DFT results

With a search for surface states (r2SCAN), we obtain for chalcopyrite CuGaTe2 (space group I-42d) a theoretical energy range of the band gap covered by surface states of 0.00 eV, a theoretical extent of occupied surface states into the band gap of 0.00 eV and a theoretical extent of unoccupied surface states into the band gap of 0.00 eV.
With a search for surface states (r2SCAN+rVV10), we obtain for La3AsS3 (space group R3c) a theoretical energy range of the band gap covered by surface states of 0.00 eV, a theoretical extent of occupied surface states into the band gap of 0.00 eV and a theoretical extent of unoccupied surface states into the band gap of 0.00 eV.